At the PBEsol level, Ta4NbMoC6 (space group Cm) (remark: doubtful: the cell and its end members may not have kept one structure) shows an energy of mixing from Ta2MoC3 and Ta2NbC3 in the C2/m structure of -1.248 meV/atom.